[Boltzmann equation in PET-MAD, on a structure that the potential relaxed and DFT didn't] monoclinic ScLuP2O8 [P2/c, No. 13], temperature: 300: relative weight of the Wigner coherence term in κ_lat at 300 K (BTE with an ML interatomic potential) = 5 %, Γ_4ph/Γ_total of heat-carrying modes (300 K, BTE, ML potential) = 4 %, phonon MFP at 50% of cumulative κL at 300 K from the Boltzmann transport equation with an MLIP = 40.2 nm
[phonons alone in PBEsol, at 300 K] orthorhombic Cu2GeTe3 (copper germanium telluride) [Imm2, No. 44]: 300 K mean free path of conduction electrons = 12.9 nm